{"compound": "silver aluminium sulfide", "space_group": "#33", "system": "(010) face, 3.9 Å thick", "method": "HISS", "theoretical band gap [eV]": 4.3, "expt.": "bulk AgAlS2 (chalcopyrite, I-42d): band gap = 3.13 eV"}